DFT results

DFT-HSE06 gives an atomically thin sheet of PdMnTe₂ in R3m, no. 160 (layer count 2) a density of states within about 0.2 eV of the Fermi energy of 0.347 states/eV per atom, a spin polarization near the Fermi level of 22.09 % and a largest atomic spin magnetic moment of 4.354 μB.